Computed values

compound & space group & case & method & remark & result \\
\hline
monoclinic NbTi5C4 & C2/m, no. 12 & silicon in an interstitial position & r²SCAN & - & binding energy of one added Si atom -0.73 eV; volume that one added Si atom takes up 15.8 Å³; change of the cell's net moment with one Si atom added -2.07 μB \\
orthorhombic lead(IV) oxide (PbO2) & Pnma, no. 62 & silicon in an interstitial position & r²SCAN & - & binding energy of one added Si atom 7.14 eV; volume that one added Si atom takes up 47.6 Å³; change of the cell's net moment with one Si atom added 0.00 μB \\
NdNi6Ge4 & P-6m2 & interstitial Si & r²SCAN & with the framework broken & binding energy of one added Si atom -1.86 eV \\
orthorhombic ZrLu2O5 & Cmcm, no. 63 & silicon in an interstitial position & r²SCAN & - & binding energy of one added Si atom -3.25 eV; volume that one added Si atom takes up 6.3 Å³; change of the cell's net moment with one Si atom added 0.00 μB \\
tetragonal IrHf3 & I-42m, no. 121 & silicon in an interstitial position & r²SCAN & with the framework broken & binding energy of one added Si atom -0.48 eV \\
rhombohedral ZrSc8N6 & R-3, no. 148 & silicon in an interstitial position & r²SCAN & - & binding energy of one added Si atom -0.23 eV; volume that one added Si atom takes up 20.6 Å³; change of the cell's net moment with one Si atom added 0.00 μB \\
orthorhombic trinickel boride (Ni3B) & Pnma, no. 62 & silicon in an interstitial position & r²SCAN & with one B atom pushed out of its site, with the framework broken & binding energy of one added Si atom -0.64 eV \\
tetragonal Be3ZnO4 & I-42m, no. 121 & silicon in an interstitial position & r²SCAN & - & binding energy of one added Si atom -7.69 eV; volume that one added Si atom takes up 22.5 Å³; change of the cell's net moment with one Si atom added 0.00 μB \\
tetragonal AlFe4Si3 & P4/mmm, no. 123 & silicon interstitial & r²SCAN & with the framework broken & binding energy of one added Si atom -7.00 eV \\
orthorhombic Co6FeMn & Amm2, no. 38 & silicon in an interstitial position & r²SCAN & with the framework broken & binding energy of one added Si atom -2.65 eV \\
Ti3Ga2N & P4132 & interstitial Si & r²SCAN & - & binding energy of one added Si atom -4.38 eV; volume that one added Si atom takes up 19.3 Å³; change of the cell's net moment with one Si atom added 0.00 μB \\
monoclinic Nb5ZrC4 & C2/m, no. 12 & silicon in an interstitial position & r²SCAN & - & binding energy of one added Si atom -1.11 eV; volume that one added Si atom takes up 15.7 Å³; change of the cell's net moment with one Si atom added 0.00 μB \\
cubic dititanium carbide & - & silicon in an interstitial position & r²SCAN & - & binding energy of one added Si atom -0.77 eV; volume that one added Si atom takes up 18.2 Å³; change of the cell's net moment with one Si atom added 0.00 μB \\
tetragonal K2Cs2TeO5 & P42/mnm, no. 136 & silicon in an interstitial position & r²SCAN & with the framework broken & binding energy of one added Si atom 3.39 eV \\